{"formula": "In7P5As2", "sg": "I-4m2", "xc": "PET-OMAD-S (machine-learned potential)", "bulk modulus [GPa]": 62}
{"formula": "K3NbO4", "sg": "I-42m", "xc": "SevenNet-l3i5 (machine-learned potential)", "bulk modulus [GPa]": 36}
{"formula": "ordered CaSi0.25Ge0.75", "sg": "Cm", "xc": "PBEsol", "bulk modulus [GPa]": 52}
{"formula": "Fe4Pt3Pd", "sg": "C2/m", "xc": "EAM (force field)", "bulk modulus [GPa]": 206}
{"formula": "MgIrRuCoC", "sg": "Pmmm", "xc": "LDA", "bulk modulus [GPa]": 254}
{"formula": "Rb2CdPb", "sg": "Cmcm", "xc": "SevenNet-l3i5 (machine-learned potential)", "bulk modulus [GPa]": 13}
{"formula": "FeCo3Pd", "sg": "Imm2", "xc": "MACE-MPA-0 (machine-learned potential)", "bulk modulus [GPa]": 159}
{"formula": "TiNb2Ga3", "sg": "Cmmm", "xc": "r2SCAN", "bulk modulus [GPa]": 149}
{"formula": "ordered La4AsTe2Se0.5S0.5", "sg": "C2/m", "xc": "PBEsol", "bulk modulus [GPa]": 68}
{"formula": "La2Ir4GaPb3", "sg": "P-4m2", "xc": "PBEsol", "bulk modulus [GPa]": 127}
{"formula": "Au2GaGe2", "sg": "Cmc21", "xc": "PBEsol", "bulk modulus [GPa]": 83}
{"formula": "TiNbCo6", "sg": "Fm-3m", "xc": "PET-OMat-S (machine-learned potential)", "bulk modulus [GPa]": 200}